{"compound": "Si2N2O", "system": "recoiling N atom, sinoite structure, axes c < b < a, bonded to 3 Si, 200-atom cell at 0 K, kicked about 3° off the line of one of its bonds, away from that neighbour, 60° from pointing at a bonded neighbour, 14° from the c axis, on a line that passes 1.1 Å from the N atom 2.5 Å ahead, one trajectory after a recoil of 15.7 eV", "method": "r²SCAN molecular dynamics", "final N_vac(N)": 1, "final N_vac(O)": 0.00, "final N_vac(Si)": 0.00, "final N_int + N_off-site + N_antisite": 1, "number of atoms relocated to another lattice site of their own species": 1, "final distance of the primary recoil atom from its original lattice site [Å]": 2.6}